compound & symmetry & method & mean atomic volume [A^3/atom] \\
\hline
Zn$_3$GeO$_4$ & No. 8 & r²SCAN+rVV10 & 12 \\